First-principles data

clean GaP(110), neutral O atom on P's site, 1.25 nm² cell by r²SCAN+rVV10 => mean length of the O atom's bonds to the host (in the top atomic layer) 1.98 Å, mean length of the O atom's bonds to the host (in the second atomic layer) 2.13 Å, mean length of the O atom's bonds to the host (in the sixth atomic layer) 2.13 Å